Task: estimate the r2SCAN+rVV10 result for a Mo atom (in C5MoO5; bonded to 4 C and O, and to 2 Pd of the surface) of reacted Mo(CO)6 (split into C5MoO5 (on Pd) and CO (on Pd)) on pristine Pd(111) (coverage 0.95 per nm²) (remark: other products may be lower).
Answer: minimum Mo–C bond length 2.00 Å, longest Mo-C bond distance 2.11 Å, Mo–O bond length 2.36 Å, shortest Mo(adsorbate)–Pd(surface) bond length 2.62 Å, maximum Mo–Pd bond distance to the substrate 2.64 Å and height above the topmost non-hydrogen atom of the adsorbate-free surface 2.1 Å